HSE06 run on monoclinic Ba3SrCa2Te6 [C2/m], (512) surface, Ba2SrCaTe4 (out of Ba3SrCa2Te6) termination above Ba3SrCa2Te6, from the bulk band edges finished: ionization potential = 4.7 eV
r2SCAN+rVV10 run on orthorhombic Cd3SeS2 [Fdd2], (010) surface, Cd2SeS termination above Cd, from the bulk band edges finished: ionization potential = 6.2 eV
r2SCAN+rVV10 run on monoclinic Pb2CdO2Cl2 [C2/m], (20-3) surface, Cl termination above Pb, Cd and O, from the bulk band edges finished: ionization potential = 6.2 eV
HSE06 run on monoclinic Ga2AlVO6 [C2/c], (001) surface, O termination above 2 O, from the bulk band edges finished: ionization potential = 6.8 eV
HSE06 run on natisite-type Na2TiGeO5, (100) surface, a half-occupied layer of Na termination above O, from the bulk band edges finished: ionization potential = 6.9 eV
HSE06 run on Pb5(PO4)3Cl [P63/m], (10-12) surface, ending in O (out of Pb2O) over half a plane of Pb2O2, O, half a plane of Pb2P2O2, half a plane of Pb2O2, 2 Pb (out of Pb2O) and O, from the bulk band edges finished: ionization potential = 6.8 eV
HSE06 run on tetragonal Ga4Sb3As [I-42m], (110) surface, Ga termination above 2 Sb, from the bulk band edges finished: ionization potential = 4.9 eV
r2SCAN+U run on tetragonal LiCaUF8 [I-4], (101) surface, Li termination above F, from the bulk band edges finished: ionization potential = 6.3 eV
r2SCAN+U run on rhombohedral BiCr3(BO3)4 [R32], (11-23) surface, O (out of BO) termination above a half-occupied layer of B, Bi, a half-occupied layer of O, O, O (out of 3 O), a half-occupied layer of Cr, BO, 2 O, a half-occupied layer of O and Cr, from the bulk band edges finished: ionization potential = 5.8 eV
r2SCAN run on Ca3Zr2O7 [Cmcm], (110) surface, ending in Ca over ZrO4, from the bulk band edges finished: ionization potential = 4.6 eV
HSE06 run on cubic antiperovskite Ca3BiN, (100) surface, a half-occupied layer of Ca2N termination above CaBi, from the bulk band edges finished: ionization potential = 2.4 eV
HSE06 run on ordered inverse spinel Mg2TiO4, (100) surface, a half-occupied layer of O termination above 2 Mg, from the bulk band edges finished: ionization potential = 6.7 eV
HSE06 run on β-GeTe, (111) surface, a half-occupied layer of Ge termination above Te, from the bulk band edges finished: ionization potential = 4.5 eV
r2SCAN run on olivine-type Ca2GeO4, (010) surface, a half-occupied layer of Ca termination above O, from the bulk band edges finished: ionization potential = 5.9 eV
HSE06 run on monoclinic Mg2NiTa2O8 [C2/c], (001) surface, a half-occupied layer of O termination above O, a half-occupied layer of O and O, from the bulk band edges finished: ionization potential = 7.9 eV
r2SCAN run on orthorhombic Li3PO4 [Pnma], (310) surface, 2 Li (out of Li6P2O4) termination above O, O, Li4P2O4 (out of Li6P2O4) and O, from the bulk band edges finished: ionization potential = 6.4 eV